PtRb₂C₂ (P-3m1)
functional: HSEsol
calculated band gap: 1.70 eV

ScAlGa2N4 (Pm)
functional: DFT-PBEsol
mean distance from the Al site to its 4 nearest neighbours: 1.924 Å

PtFe5 (Cmmm)
functional: EAM (force field)
bulk modulus: 213 GPa

TiAgSc₂N₄ (P-6m2)
functional: PET-OMAD-S (machine-learned potential)
volume: 12.7 Å³ per atom

InTiZrN (P-6m2), -0.75% biaxial strain in the (0001) plane
functional: MACE-MPA-0 (machine-learned potential)
energy relative to the unstrained cell: 1.307 meV/atom
mean in-plane stress, positive in tension: -1.772 GPa

WO3 (Pm-3m)
functional: vdW-DF-cx
lowest optical phonon at the zone centre (negative if imaginary): -255.7 cm⁻¹

ZrSnSe4, sheet
functional: DFT-PBEsol
density of states within about 0.2 eV of the Fermi level: 0.215 states/eV per atom

Ge₂SbInTe₅ (P3m1)
functional: rev-vdW-DF2
volume: 29.6 Å³ per atom

SnZr₂HfTe₈ (Cm)
functional: LAK
calculated band gap: 0.00 eV

MnMgF₄ (Cmmm), +2% uniaxial strain along [010]
functional: DFT-PBE
longest distance from Mg to its first shell of neighbours: 2.060 Å
mean transverse strain: -0.295 %

TiWN (P31m), -1.2% biaxial strain in the (0001) plane
functional: PET-MAD-S 1.6 (machine-learned potential)
volume: 11.9 Å³ per atom

Pb₄Te₃Se (Pm-3m)
functional: RPBE
remark: doubtful: it includes the strain energy of another functional's geometry
energy of formation: -0.39 eV per atom

t-Se, at 1.5 GPa
functional: PBE+D3(BJ)
enthalpy relative to the P3121 structure: 0.000 meV/atom

AlAuSe₂, nanosheet
functional: RPBE
calculated band gap: 0.59 eV

PtRu (P4/mmm)
functional: r²SCAN+rVV10
density of states within about 0.2 eV of the Fermi level: 1.321 states/eV per atom
mean Fermi velocity: 5.064 10⁵ m/s

HfFe₂PbO₆ (R32)
functional: DFT-PBE
remark: not the ground state
density: 8.635 g/cm³
mean distance to the nearest neighbour: 2.015 Å
lattice constant a: 5.484 Å
lattice constant c: 13.14 Å
mean distance from the Pb site to its 3 nearest neighbours: 2.418 Å

Ge2InGaTe5 (P3m1)
functional: PET-MAD-S 1.6 (machine-learned potential)
remark: doubtful: it includes the strain energy of another functional's geometry
energy of formation: -0.18 eV per atom

SnSb₂Te₄, nanosheet, +0.75% biaxial strain in its plane
functional: revPBE+D3
calculated smallest direct gap: 0.895 eV

MoVC₂ (P4/mmm)
functional: MACE-MPA-0 (machine-learned potential)
energy of formation: -0.14 eV per atom

cotunnite-type PbBr2 (Pnma)
functional: DFT-PBEsol
remark: without LO-TO splitting
top optical phonon: 145 cm⁻¹

HgZnS2 (P3m1), at 3 GPa
functional: DFT-PBE
volume: 22.4 Å³ per atom

Cd₃MgTe₄ (Amm2)
functional: HSE06@PBE
calculated smallest direct gap: 1.629 eV

Ni₃PdCo₂ (P3m1), -3% biaxial strain in the (0001) plane
functional: EAM (force field)
volume: 11.3 Å³ per atom

HgSrPBr (Pmm2), +2% uniaxial strain along [010]
functional: PBE+D3(BJ)
lattice constant a: 4.516 Å
lattice constant b: 6.036 Å
lattice constant c: 4.378 Å
density: 5.553 g/cm³
mean distance to the nearest neighbour: 2.772 Å
shortest distance from Br to its first shell of neighbours: 3.124 Å

InN (F-43m)
functional: GFN1-xTB (tight binding)
bulk modulus: 78 GPa
measured: InN (wurtzite, P63mc): bulk modulus = 140 GPa (X-ray)

Pb₂CGe (R3m)
functional: DFT-PBE
density: 7.921 g/cm³
mean distance to the nearest neighbour: 2.451 Å
lattice constant a: 4.126 Å
lattice constant c: 21.29 Å
mean distance from the Pb site to its first shell of neighbours: 2.432 Å

FeMg₃Si₂O₈ (Pmc2₁), +1.5% uniaxial strain along [010]
functional: DFT-PBEsol
remark: doubtful: the gap is so narrow that the bands may be inverted
mean electron mass: 3.66 electron masses

Mo₂S₂SeTe, nanosheet
functional: DFT-r2SCAN
remark: doubtful: it includes the strain energy of another functional's geometry
energy of formation: -0.72 eV per atom

CoRh (Cmmm)
functional: DFT (LDA)
net moment: 0.98 μB per atom

TaCu₃Se₃S (R3m), +1.5% biaxial strain in the (11-20) plane, other dimensions held
functional: DFT-PBE
calculated smallest direct gap: 2.108 eV

NiCeAs (P6₃/mmc)
functional: DFT-PBEsol
volume: 18.5 Å³ per atom

Al₂RhIr (P4/mmm), -1% biaxial strain in the (001) plane
functional: revTPSS
density of states within about 0.2 eV of the Fermi level: 0.317 states/eV per atom
mean Fermi velocity: 4.170 10⁵ m/s
energy relative to the unstrained cell: 3.011 meV/atom
mean in-plane stress, positive in tension: -3.339 GPa